Calculated properties

[transition-state theory on r2SCAN+rVV10 (no better than guessing on published processes)] clean Mo(110) compared with amorphous SiO2 with an OH density of 4.1 nm⁻², initial uptake of bis(tert-butylimido)bis(dimethylamido)molybdenum after the inhibitor pyridine (100 Pa; a layer with a one-molecule gap in each cell wherever it stays), precursor supplied at 10 Pa (remark: this method missed its lab check on sticking probabilities; first steps on ideal surfaces, not a film's selectivity; one patch of a glass that a learned potential made; the limits are for a further step that takes 1 s or no time; the slab has a lower form; this approach missed its lab check on selectivity; uptake on Mo(110) is rough; uptake on SiO2 may be too high): lower bound on log10(r_uptake on Mo(110) / r_uptake on SiO2) at 150 °C = -26.3, lower bound on log10(r_uptake on Mo(110) / r_uptake on SiO2) at 250 °C = -23.2, lower bound on log10(r_uptake on Mo(110) / r_uptake on SiO2) at 350 °C = -21.6, maximum log10 ratio of uptake rates, Mo(110) over SiO2, at 150 °C (upper bound) = -21.1, maximum log10 ratio of uptake rates, Mo(110) over SiO2, at 250 °C (upper bound) = -18.9, maximum log10 ratio of uptake rates, Mo(110) over SiO2, at 350 °C (upper bound) = -17.5
[ωB97M-V/SMD//B3LYP-D4] the aqueous cleavage of the B-N bond of B(OH)2-NHB(NH2)2 (a cluster model of boron nitride) by HF, 3 further explicit waters, etchant at 1 mol/L, an alternative to the lowest path found, associative path (remark: this method missed its lab check): effective activation Gibbs energy at 25 °C (maximum rise above the lowest preceding minimum, reactants included) = 62.9 kJ/mol